{"formula": "La2ICl5", "sg": "Cm", "xc": "HSE06", "calculated direct band gap [eV]": 4.77, "calculated electronic band gap E_g with SOC included [eV]": 4.56}
{"formula": "Cu2SiTeS2", "sg": "Imm2", "xc": "r2SCAN+rVV10", "calculated direct band gap [eV]": 1.16}